Calculated properties

crystal; symmetry; system; theory; remark; result
Ir4CuAl5 intermetallic; P4/mmm; (1 1 0) surface, t_film = 8.4 Å; r2SCAN+D3(BJ); -; density of states within about 0.2 eV of the Fermi level 0.379 states/eV per atom
Ti2MnRh2AuAl2; P-4m2; -; r2SCAN+rVV10; -; volume 14.0 Å³/atom
ZrMoN (zirconium molybdenum nitride); P4/nmm; (1 1 0) surface, t_film = 9.0 Å; PBEsol; -; work function 3.73 eV
ordered Hf1.5Ti0.5MoC2N; C2; -; MACE-MPA-0 (machine-learned potential); -; "shear modulus (Hill average) 153.2 GPa; Young's modulus (Hill average) 386.4 GPa; highest zone-centre vibration of the computed cell 663.5 cm⁻¹; Poisson's ratio (Hill average) 0.262; longitudinal speed of sound in a polycrystal 6.748 km/s; transverse speed of sound in a polycrystal 3.835 km/s"
Cs2AgBiI4Br2; I4/mmm; -; MS2; doubtful: it includes the strain energy of another functional's geometry; formation energy -1.09 eV/atom
SnSi6CGe6; P1; neutral germanium vacancy (site 2 of 6), 28-atom simulation cell; r2SCAN; -; density of states within about 0.4 eV of the Fermi level 0.171 states/eV per atom
Sr2GdO4; Pbam; (010) surface, 15.1 Å film; HSEsol; -; net magnetic moment 0.86 μB/atom
Ca4CuGa intermetallic; I422; neutral gallium vacancy, 24-atom simulation cell; r2SCAN; -; density of states within about 0.4 eV of the Fermi level 0.807 states/eV per atom
HfNb2IrO8 (hafnium niobium iridium oxide); Cmmm; -; PBEsol; -; elastic Debye temperature 502.1 K
Cu6Zn intermetallic; R-3; (10-11) surface, t_film = 12.7 Å; HSE06; -; density of states within about 0.2 eV of the Fermi level 0.229 states/eV per atom
manganese carbodiimide; R-3m; arsenic substituting for nitrogen, substituted fraction x = 1/16; PBEsol+DMFT; -; "largest lasting moment of a d shell in the paramagnet 4.792 μB; largest instantaneous moment of a d shell 4.814 μB"
LaNi2O4 (lanthanum nickel oxide); C2/c; -; HISS; doubtful: the cell's symmetry or starting geometry may have kept it from a lower structure; "calculated widest gap near the Fermi level 0.514 eV; calculated gap between filled and empty levels 0.000 eV; largest spin moment on one atom 0.615 μB"